1. Hf3ZrMo2N6 in #146, lead replacing zirconium, sublattice concentration 1/4: r2SCAN density of electronic states g(E) within roughly 0.4 eV on either side of the Fermi level 0.383 states/eV per atom